Simulation summary

With vdW-DF-cx, we obtain for CuTaO3 in R-3c a D_calc of 8.82 g cm⁻³ and an energy above the convex hull of competing phases of 70 meV/atom.

Measurements on GeTe (R3m) find an optical gap of 0.8 eV (crystalline, approximate absorption edge, probably Burstein-shifted above the true gap). With HSE06, we obtain for GeTe in P213 a computed bandgap of 1.33 eV.

With r2SCAN, we obtain for Eu4B2O9 in P-1 a formation energy from the elements of -3.03 eV/atom.

Calculations on CsAgAuSb in P3212 with HSE06 yield a mean atomic volume of 46.4 A^3/atom.

With HSE06, we obtain for Li2BeP4O12 in P-4 a formation energy from the elements of -2.36 eV/atom.

With r2SCAN+U, we obtain for RbCuFeF7 in C2 (remark: the magnetic order is undecided) a maximum on-site magnetic moment of 3.95 μB, a saturation magnetic polarisation Js of 0.24 T and an E(lowest non-FM order) − E(FM) of 0.0 meV per magnetic atom.

Calculations on Sr2Cr2N5 in C2/c with r2SCAN yield a magnetization M of 0.04 μB/atom.

Calculations on Sr3PtCu2As3 in P-62m with r2SCAN+rVV10 yield a computed bandgap of 0.00 eV.

With r2SCAN, we obtain for SrBeF4 in I41/a a computed bandgap of 8.64 eV.

Calculations on K9Rh2O9 in P1 with r2SCAN yield a computed direct gap Eg^dir of 0.46 eV.

With the learned potential PET-OMATPES, at its own relaxed structure and not DFT's, we obtain for Bi2FeO2I2F2 in I4/mmm a volume V after geometry optimisation with a machine-learned force field of 21.67 A^3/atom, a MLIP formation energy (MLIP-relaxed structures) of -1.430 eV/atom and a MLIP energy above competing phases (MLIP-relaxed structures) of 97 meV/atom.

Calculations on V6O13 in Cm with r2SCAN yield a maximum on-site magnetic moment of 1.04 μB, a saturation magnetic polarisation Js of 0.21 T, a magnitude of the spin polarisation of the Fermi-level density of states of 100 % and an E(lowest non-FM order) − E(FM) of 9 meV per magnetic atom.